Calculated properties

Calculations on Cs2Rh3O6 (C2/m) with r2SCAN yield a theoretical band gap of 0.00 eV.
Calculations on Ni2IrSi (P4/mmm) with r2SCAN yield a theoretical band gap of 0.00 eV.
Calculations on SrCdTc2O8 (I-4) with HSE06 yield a theoretical band gap of 1.38 eV.
With HSE06, we obtain for Sr₄Bi₆Se₁₃ (P2₁/m) a theoretical band gap of 0.89 eV.
Calculations on K₂BaCeSe₄ (P2/m) with HSE06 yield a theoretical band gap of 1.59 eV.
Calculations on C₁₅H₁₅IN₂O₄ (Cc) with r2SCAN+rVV10 yield a theoretical band gap of 2.60 eV.
Calculations on Gd₂MgTiO₆ (P2₁/c) with r2SCAN yield a theoretical band gap of 3.80 eV.
Calculations on elpasolite Rb2KScF6 (Fm-3m) with HSE06 yield a theoretical band gap of 8.68 eV.
With HSE06, we obtain for Rb2PaI4Br2 (C2/m) a theoretical band gap of 3.27 eV.
Calculations on Na₂TiO₃ (C2/c) with HSE06 yield a theoretical band gap of 5.40 eV.
With HSE06, we obtain for RbGaGeSe₃ (Cmcm) a theoretical band gap of 1.00 eV.
Calculations on NiVSe₂ (P2₁/c) with r2SCAN+rVV10 yield a theoretical band gap of 0.05 eV.